HISS+SOC run on AlBNP (space group Pmm2) finished: calculated bandgap = 0.00 eV
PBEsol run on Al8CdCaO14 (space group No. 5) finished: calculated bandgap = 3.49 eV
r2SCANh run on NbZr2YO8 (space group No. 82), in the LaZr2NbO8 lattice finished: calculated bandgap = 4.72 eV
PBEsol run on K3H2F (space group No. 139) finished: calculated bandgap = 3.80 eV
r2SCAN run on Bi2InO4Br (space group No. 123) finished: calculated bandgap = 1.98 eV
HSE06 run on Co3AlGe2 (space group No. 191), in the SnCo3Ge2 lattice finished: calculated bandgap = 0.00 eV
WC run on Sc2O2Te (space group No. 164) finished: calculated bandgap = 0.00 eV
evGW0@r2SCAN run on PbHg4Te5 (space group Imm2) finished: calculated bandgap = 0.99 eV